First-principles data

compound, space group, system, method, remark, result, expt.
cubic hafnium dioxide, -, -, PBEsol, -, lowest zone-center optical phonon frequency (negative if imaginary) 247.9 1/cm, -
intermetallic Fe2CoCu, "Cmmm, orthorhombic", -, EAM (force field), -, lowest zone-center optical phonon frequency (negative if imaginary) 91.29 1/cm, -
Ga7P5As2, "R3m, rhombohedral", -, GFN1-xTB (tight binding), -, lowest zone-center optical phonon frequency (negative if imaginary) 34.53 1/cm, -
Al2CS, "R3m, rhombohedral", -0.5% uniaxial strain along [1-100], PET-OMAD-S (machine-learned potential), -, lowest zone-center optical phonon frequency (negative if imaginary) 141.6 1/cm, -
HfZrO4, P-4m2, -1% biaxial strain in the (001) plane, PBEsol, -, lowest zone-center optical phonon frequency (negative if imaginary) 114.9 1/cm, -
hexagonal zinc(II) sulfide, -, +0.8% uniaxial strain along [11-20], PET-OMAD-S (machine-learned potential), -, lowest zone-center optical phonon frequency (negative if imaginary) 70.57 1/cm, -
BiInO2Se, "I4mm, tetragonal", -, SevenNet-l3i5 (machine-learned potential), -, lowest zone-center optical phonon frequency (negative if imaginary) -47.93 1/cm, -
tantalum tungsten arsenide TaWAs2, "Pmm2, orthorhombic", -2.4% biaxial strain in the (100) plane, r2SCAN, -, lowest zone-center optical phonon frequency (negative if imaginary) 75.37 1/cm, -
yttrium scandium aluminum nitride YSc4AlN6, "Cm, monoclinic", -, SevenNet-0+D3(BJ) (machine-learned potential), -, lowest zone-center optical phonon frequency (negative if imaginary) 131.6 1/cm, -
ordered Si0.5Ge0.5, "Pmma, orthorhombic", +2.4% uniaxial strain along [001], PBE, -, lowest zone-center optical phonon frequency (negative if imaginary) 101.6 1/cm, -
intermetallic InCu2AuSn2, "I4mm, tetragonal", -, PET-OMat-S (machine-learned potential), -, lowest zone-center optical phonon frequency (negative if imaginary) -27.38 1/cm, -
intermetallic MoPt, "P-6m2, hexagonal", -2% biaxial strain in the (0001) plane, PBEsol, -, lowest zone-center optical phonon frequency (negative if imaginary) 147.7 1/cm, -
intermetallic Pd4Au3Ag2In3, "P-3m1, trigonal", -, PET-OMat-S (machine-learned potential), -, lowest zone-center optical phonon frequency (negative if imaginary) 29.30 1/cm, -
2H-indium(III) arsenide, -, +2.4% biaxial strain in the (11-20) plane, PBEsol, -, lowest zone-center optical phonon frequency (negative if imaginary) 41.40 1/cm, -
lead tin selenide Pb4SnSe5, "I4/mmm, tetragonal", -, PET-OMAD-S (machine-learned potential), -, lowest zone-center optical phonon frequency (negative if imaginary) -34.17 1/cm, -
2H-gallium antimonide, -, -3% biaxial strain in the (10-10) plane, PBE+D3(BJ), -, lowest zone-center optical phonon frequency (negative if imaginary) 21.88 1/cm, -
ordered Hf0.5Ti0.5N, "P4/mmm, tetragonal", +1.6% uniaxial strain along [110], r2SCAN, -, lowest zone-center optical phonon frequency (negative if imaginary) 197.2 1/cm, -
copper(II) oxide (CuO), "P4_2/mmc, tetragonal", -1% uniaxial strain along [110], PET-MAD-S 1.6 (machine-learned potential), -, lowest zone-center optical phonon frequency (negative if imaginary) 170.2 1/cm, -
cubic BaTiO3, Pm-3m, -0.8% biaxial strain in the (001) plane, PET-MAD-S 1.6 (machine-learned potential), -, lowest zone-center optical phonon frequency (negative if imaginary) -225.3 1/cm, -
ordered MgS0.6Se0.2Te0.2, "Imm2, orthorhombic", -, PET-OMat-S+D3(BJ) (machine-learned potential), -, lowest zone-center optical phonon frequency (negative if imaginary) 40.74 1/cm, -
gallium(II) telluride (GaTe), -, "ultrathin sheet, +1% uniaxial strain in its plane, at right angles to a shortest lattice vector", PET-MAD-S 1.6+D3(BJ) (machine-learned potential), -, lowest zone-center optical phonon frequency (negative if imaginary) 44.55 1/cm, -
ZrSiC2, "P-4m2, tetragonal", -, SevenNet-0 (machine-learned potential), doubtful: it relaxed to a cell whose proportions differ from the given one's by over 8%, lowest zone-center optical phonon frequency (negative if imaginary) 240.4 1/cm, -
cadmium manganese sulfide CdMnS2, "P-3m1, trigonal", -, SevenNet-l3i5 (machine-learned potential), not the ground state, lowest zone-center optical phonon frequency (negative if imaginary) 49.54 1/cm, -
ordered InGa0.5Al0.5Se3, "P-6m2, hexagonal", -, MACE-MPA-0 (machine-learned potential), -, lowest zone-center optical phonon frequency (negative if imaginary) -81.91 1/cm, -
Sn2Mg3As2O2, "I4/mmm, tetragonal", -, PBEsol, -, lowest zone-center optical phonon frequency (negative if imaginary) -151.5 1/cm, -
molybdenum manganese oxide MoMnO4, "Cmmm, orthorhombic", -, PET-OMat-S (machine-learned potential), doubtful: it relaxed to a cell whose proportions differ from the given one's by over 8%, lowest zone-center optical phonon frequency (negative if imaginary) 51.18 1/cm, -
marcasite-type osmium diantimonide, -, +2% uniaxial strain along [100], optB88-vdW, -, lowest zone-center optical phonon frequency (negative if imaginary) 89.06 1/cm, -
stibiocolumbite (SbNbO4), -, -1% biaxial strain in the (001) plane, r2SCAN, -, lowest zone-center optical phonon frequency (negative if imaginary) 50.20 1/cm; average high-frequency dielectric constant 5.732; orientationally averaged refractive index in the long-wavelength limit 2.394, "unstrained SbNbO4 (stibiocolumbite, Pna21): refractive index = 2.46 (at 589 nm, greatest principal value)"
RuSi, P213, on the lattice of CoSi, PBE, -, lowest zone-center optical phonon frequency (negative if imaginary) 204.4 1/cm, -
lanthanum scandium aluminum oxide LaScAl2O6, "I-42m, tetragonal", -, PBEsol, -, lowest zone-center optical phonon frequency (negative if imaginary) -209.1 1/cm, -
L12 AuCu3, -, -, LDA, -, lowest zone-center optical phonon frequency (negative if imaginary) 127.3 1/cm, -
indium aluminum oxide InAlO3, "P6_3/mmc, hexagonal", +2% biaxial strain in the (10-10) plane, PBE, -, lowest zone-center optical phonon frequency (negative if imaginary) 86.39 1/cm, -